Simulation summary

crystal  system  functional  remark  result
the reaction CH3CH(CH3)OH* → CH3C(CH3)OH* + H* on Rh(111) precovered with 2.5 Me-amd per nm²  1.57 nm² cell, Me-amd: N,N'-dimethylacetamidinate  optB88-vdW//rev-vdW-DF2  the same calculation in rev-vdW-DF2 missed its lab check on clean surfaces' barriers; any barrier to entering the layer is left out  energy of the transition state relative to the gas-phase reactant 0.17 eV
activated complex in the gas-phase protolytic reaction MoBr₄ + HN(CH₃)₂ → Mo(N(CH₃)₂)Br₃ + HBr  triplet path  ωB97X-D3(BJ)  -  H-Br distance (forming bond) 1.65 Å; H-Br Mayer bond order (forming bond) 0.68
the reaction SiI2CH3* → CH3* + SiI2* on Si-terminated HfSi(210) (axes b < c < a)  -  optB88-vdW//rev-vdW-DF2  the same calculation in rev-vdW-DF2 missed its lab check; only an estimate, as no saddle converged  activation barrier from the adsorbed reactant 1.94 eV
elementary step HCHO* → CH₂* + O* on CH₂CHCHCH₂-covered Ru(0001) with 2.0 preadsorbed CH₂CHCHCH₂ per nm²  1.02 nm² cell  harmonic transition-state theory on RPBE//rev-vdW-DF2  -  log10 of the forward rate constant in s⁻¹ (200 °C) 3.3; log10 of the forward rate constant in s⁻¹ (300 °C) 5.1; log10 of the forward rate constant in s⁻¹ (400 °C) 6.3; log10 of the backward rate constant in s⁻¹ (300 °C, per site at unit coverages) -2.5
2H-molybdenum ditelluride  B replacing Mo (BMo)  HSE06 hybrid DFT  this charge state isn't settled  distance from the B atom to its nearest neighbour, Te (charge 0) 2.23 Å; displacement of the B atom from the lattice site (charge 0) 0.97 Å; distance from the B atom to its nearest neighbour, Te (charge -1) 2.23 Å; displacement of the B atom from the lattice site (charge -1) 0.95 Å; distance from the B atom to its nearest neighbour, Te (charge -2) 2.22 Å; displacement of the B atom from the lattice site (charge -2) 0.89 Å
amorphous indium-zinc oxide (1:1 In:Zn)  metal atom (of those within 4 Å) whose 1s level changes most at an O vacancy (charge +2)  LAK ΔSCF on r2SCAN geometries  not checked against measurements; a learned potential made the glass; without the cell's charged background, about 0.2 eV higher per unit of positive charge; some sites include a lasting rearrangement of the glass  core-level Zn 2p binding-energy shift (relative to its element's mean in the defect-free film, mean over 17 sites where that is Zn) 0.59 eV; core-level Zn 2p binding-energy shift (relative to its element's mean in the defect-free film, lowest of 17 sites where that is Zn) -0.06 eV; core-level Zn 2p binding-energy shift (relative to its element's mean in the defect-free film, highest of 17 sites where that is Zn) 1.15 eV; core-level Zn 2p binding-energy shift (relative to its element's mean in the defect-free film, mean over the 7 sites where it's bonded to 3 O) 0.80 eV; core-level Zn 2p binding-energy shift (relative to its element's mean in the defect-free film, mean over the 10 sites where it's bonded to 4 O) 0.44 eV
hydrolytic cleavage of the silicon–oxygen bond of the SiO₂ model compound SiF₃-OSiH₃ by H2O in an aqueous medium  no further explicit waters, etchant at 1 mol/L, associative path  ωB97M-V/SMD//B3LYP-D4  this method missed its lab check  Gibbs energy barrier at 25 °C (largest rise from the reactants or any minimum reached first) 112.0 kJ/mol; log10 of the Eyring rate per bond in s⁻¹ (25 °C, in pure water) -6.8
β-Si3N4(0001) with 6.0 NH2 and 6.0 NH per nm²  band of the free N-H stretch of hydrogen-bonded NH2 bonded to Si (one mode per cell) at the reacting site before the step N-HfCl(NH2)2* + NH3 → N-Hf(NH2)3* + HCl (earlier: HfCl4 binds at N-H and loses Cl as HCl, then NH3 replaces the grafted group's Cl with NH2, releasing HCl (twice)), 1.5 nm² cell  r2SCAN+rVV10  not checked against measurements  infrared intensity (per cell, field normal to the surface) 0.9 km/mol
Mo(110)/w-Al₀.₆₇Sc₀.₃₃N(0001)/Mo(110) capacitor in short circuit  8 cation planes thick, ordered alloy with zigzag chains of the rarer cation, bcc Mo strained to fit the film, abrupt single-domain model, with Pt in place of the metal of the electrode's first plane at its top interface, polarized away from the top interface  HSE06 band edges on the r2SCAN+rVV10 line-up  this method missed its lab check; an electrode reconstructed  electron barrier (interface that the polarization points away from) 2.23 eV; electron barrier (interface that the polarization points toward) 1.68 eV; hole barrier (interface that the polarization points away from) 1.84 eV; hole barrier (interface that the polarization points toward) 2.39 eV
the aqueous cleavage of the Nb-N bond of NbO(OH)2-NHNbO(OH)2 (a cluster model of the oxidised surface of a nitride of Nb) by H2O2 (keeping its O-O bond)  3 further explicit waters, etchant at 1 mol/L, a path on which the metal first binds the new group  r2SCAN-D4/SMD//B3LYP-D4  this method missed its lab check; the change with temperature is unreliable; the metal has fewer neighbors than in many solids, so may react far more easily than its film; the metal may hold too few waters; ωB97M-V's barriers on metals are below measured ones; forms with a further bridge, which can be much lower, were left out  log10 of the Eyring rate per bond in s⁻¹ (80 °C, 1 mol/L of etchant) 12.1
the aqueous cleavage of the Ge-O bond of GeH2(GeH3)-OH (a cluster model of germanium) by water  3 further explicit waters, in pure water, associative path  PBE0-D3(BJ)/SMD//B3LYP-D4  this method missed its lab check  Gibbs energy of the reactant complex relative to the separated reactants (25 °C) 10.3 kJ/mol; Gibbs energy of the intermediate relative to the separated reactants (adduct, 25 °C) 97.1 kJ/mol; Gibbs energy of the product complex relative to the separated reactants (25 °C) 12.6 kJ/mol
low-cristobalite SiO₂(101) with surface chlorine at an areal density of 4.9 nm⁻²  Cl atom (in CH3AlCl; bonded to Al) of reacted AlMe2Cl (split into CH3AlCl2 (with Cl from the slab, on Cl) and CH3 (on Si)), coverage 0.61 per nm²  HSE06 ΔSCF on r2SCAN+rVV10 geometries  not checked against measurements; other products may be lower  core-level Cl 2p3/2 binding-energy shift (relative to Cl bonded to Al in gaseous AlMe2Cl) -0.65 eV
Si at the Σ9 (114)[1-10] symmetric tilt boundary in face-centred cubic Cu  substituting for Cu, 3.69 solute atoms per nm²  PBEsol + Landauer transport  the same calculation in r2SCAN missed its lab check on pure metals' clean boundaries; a lower structure may exist; may not be converged  specific resistance added to the clean boundary's 0.154 fΩ m²; specific resistance 0.271 fΩ m²; mean electron reflection probability 23.6 %; Landauer conductance per area 0.8680 ×10¹⁵ S/m²
AlN(0001), with NH2 on three in four of the top Al atoms and NH3 on the rest  one impact of a neutral 25 eV Ar atom, incident along the normal, on a line that passes 0.88 Å from H 0.5 Å above the top and 0.77 Å from H 0.3 Å above the top, slab at 0 K  r2SCAN molecular dynamics  not checked against measurements; one trajectory, not a mean  exit angle of the reflected Ar (from the normal) 15 degrees; scattering angle of the reflected Ar (from its incident direction) 165 degrees
low-density amorphous InGaZnO₄ (5.53 g/cm³)  O atom (neighbours Ga at 1.82 Å (which has 4 O), Zn at 1.91 Å (3 O), Zn at 2.04 Å (5 O); 3.03 Å from the defect) at an O vacancy holding one H (charge -1; as H on metal; the missing O was bonded to 3 In and 1 Zn; nearest metals Zn at 2.1 Å, In at 2.3 Å, In at 2.5 Å, In at 2.5 Å and In at 2.8 Å)  r2SCAN meta-GGA  such values missed their lab check; a learned potential made the glass; it may ionize in a larger cell; metals trap two of the electrons, and in HSE06 such forms are almost never as stable as charge +1; the sign means little, as η is near 1  quadrupole coupling C_Q of ¹⁷O 4.52 MHz; field-gradient asymmetry η 0.95
LaCl3(10-10)  reaction La* + NMe3(g) → La(NMe3)* at a top La atom (originally bonded to 8 Cl), 1.96 nm² cell  ωB97M-V//r2SCAN+rVV10  not checked against measurements  reaction energy of the ligand's uptake -1.11 eV